Simulation summary

## SiO2 on (001) silicon, Si dangling bond (backed by three Si, a centre of the Pb family) near the interface, distance from interface 1 into the Si: 1.0 Å
HSE06 results
remark: one site in one model; this method failed its lab check
vertical level above valence band of Si (charge 0 to -1): 1.16 eV
relaxation energy after the vertical transition (charge 0 to -1): 0.38 eV
vertical level above valence band of Si (charge -1 to 0): 0.27 eV
relaxation energy after the vertical transition (charge -1 to 0): 0.50 eV
mass-weighted displacement ΔQ between the charge states (0/-1): 3.0 amu^½ Å